First-principles data

Crystal	Symmetry	System	Method	Remark	Surface energy [J/m^2]
SrS3	P-42_1m	(100) surface, 16.6 Å film	HSE06 hybrid DFT	-	0.35
PtNi3Al4	I4/mmm	(100) surface, 8.2 Å film	BEEF-vdW	doubtful: it includes the strain energy of another functional's geometry	1.49
Ba5P4	Cmce	(001) surface, 16.7 Å film	DFT (PBEsol)	doubtful: this method may have relaxed the cell to another structure than the given one	0.43
Ti4RuAlN2	P-6m2	(11-20) surface, 5.9 Å film	r2SCAN meta-GGA	-	2.42
Ta3WMo	C2/m	(001) surface, 11.1 Å film	r2SCAN meta-GGA	-	3.54
α-Gd2S3	-	(001) surface, 22.6 Å film	HSE12	doubtful: it includes the strain energy of another functional's geometry	1.16
La2Se3	P2_1/m	(001) surface, 8.4 Å film	DFT (PBEsol)	-	0.87
Y3Cu2Zn4	C2/m	(001) surface, 22.7 Å film	r²SCAN+SOC	doubtful: it includes the strain energy of another functional's geometry	1.10
TiSi	Cmmm	(100) surface, 12.6 Å film	r2SCAN meta-GGA	-	1.59
Sc4RhGa3	P4/mmm	(110) surface, 11.6 Å film	r2SCAN meta-GGA	-	1.33
Sc2Co2Si	C2/c	(100) surface, 12.7 Å film	MACE-MPA-0 (machine-learned potential)	-	1.80
BaRuIrGe2	I-4m2	(100) surface, 12.8 Å film	r²SCAN+SOC	doubtful: it includes the strain energy of another functional's geometry	1.44
ScZrZn3	Cmcm	(010) surface, 12.7 Å film	SG4	doubtful: it includes the strain energy of another functional's geometry	1.32
Li2ZnSi	P63/mmc	(0001) surface, 16.3 Å film	DFT-LDA	doubtful: it includes the strain energy of another functional's geometry	0.48
ScTiTaO6	P42nm	(100) surface, 9.4 Å film	SevenNet-0+D3(BJ) (machine-learned potential)	-	1.20
ordered Hg0.5Zn0.5Te	Pna2_1	(100) surface, 11.5 Å film	rMS-RPBEl	doubtful: it includes the strain energy of another functional's geometry	0.09